- Rh2YB2C(100) surface [I4/mmm], 7.5 Å thin film: GGA-PBEsol WF 4.46 eV
- CuY2Ca(110) surface [P4/mmm], 9.9 Å thin film: GGA-PBEsol WF 2.95 eV
- Ag6CaSr2(10-10) surface [P6/mmm], 14.1 Å thin film: r²SCAN WF 3.23 eV
- Ti4C2SSe(11-20) surface [P-6m2], 6.4 Å thin film: DFT-LDA WF 4.28 eV
- GaIrGe2(110) surface [Cmcm], 10.7 Å thin film: r2SCAN+SOC WF 4.55 eV
- TlRuOCl4, neutral Cl vacancy defect (v_Cl) in a sheet, periodic cell with 28 atoms: HSE (remark: doubtful) WF 7.08 eV
- ordered TiIn0.8Al0.2(101) surface [P4/mmm], 11.6 Å thin film: r²SCAN WF 3.66 eV
- TaZr2Se6, neutral Ta vacancy defect (v_Ta) in a sheet, periodic cell with 36 atoms: HSE WF 6.04 eV
- Al3CuTi4(11-20) surface [R3m], 7.1 Å thin film: optB88-vdW WF 3.31 eV
- In4AuNi2, thin (10-11)-oriented layer, ~7 Å thick, indexed on the ordered crystal's axes, outermost In replaced by Ag: r²SCAN WF 4.28 eV
- GaFeV2(110) surface [Ama2], 7.5 Å thin film: r²SCAN WF 4.38 eV
- AlTa2C MAX phase(10-10) surface, 10.6 Å thin film: HSEsol+SOC WF 4.29 eV
- AlGaAu2Ba(100) surface [P4/nmm], 9.2 Å thin film: r²SCAN WF 3.47 eV
- NbTa2Si2(100) surface [P4/mbm], 13.4 Å thin film: GGA-PBEsol WF 4.50 eV
- ZnIr3Ru2(101) surface [P4/mmm], 13.1 Å thin film: HSE WF 4.59 eV
- IrTiHf2O8, thin (010)-oriented layer, ~10 Å slab cut parallel to the {110} planes of the tetragonal parent structure: HSE WF 5.93 eV
- CuCo4(10-11) surface [R-3m], 6.4 Å thin film: r²SCAN WF 4.45 eV
- Mn3Si(001) surface [Pmmn], 8.5 Å thin film: GGA-PBEsol (remark: doubtful) WF 4.72 eV
- HfZrNb2Si2 [I4mm], (100) surface, 7.6 Å film: vdW-DF3-opt1 WF 4.18 eV
- VNb4Ge3(101) surface [I4/mcm], 11.2 Å thin film: r²SCAN WF 4.11 eV
- MgYPt4Al2, (11-20) film, about 9 Å thick (on the ordered crystal's own axes), with Zn for the outermost Mg: r²SCAN WF 4.60 eV
- SnZrS2Te2 [Pm], two-dimensional (2D) nanosheet, layer count 1: rVV10 (remark: doubtful) WF 5.62 eV
- V2TiSi6(001) surface [C222], 6.4 Å thin film: DFT-LDA WF 4.37 eV
- ZnIr3Fe2(110) surface [P4/mmm], 5.7 Å thin film: r²SCAN (remark: doubtful) WF 5.02 eV
- VTi3C2P2(11-20) surface [P3m1], 7.8 Å thin film: GGA-PBEsol WF 4.13 eV
- Zn5Cu4Ag(101) surface [P4/mmm], 11.2 Å thin film: GGA-PBEsol WF 4.48 eV
- Al2MoZr3N2(11-20) surface [P3m1], 4.8 Å thin film: DFT-LDA WF 3.65 eV
- FeSrB(100) surface [P4/nmm], 7.4 Å thin film: HSEsol (remark: doubtful) WF 3.16 eV
- Zr4SiC2P(11-20) surface [P-6m2], 6.7 Å thin film: r²SCAN WF 3.08 eV
- AuPt(100) surface [Cmmm], 6.9 Å thin film: EV93 WF 4.23 eV
- Ru2BaGe2(100) surface [Fddd], 9.5 Å thin film: r2SCAN+SOC WF 3.76 eV
- triclinic WCuO4(110) surface [P-1], 6.9 Å thin film: DFT-LDA (remark: not the ground state; doubtful) WF 6.71 eV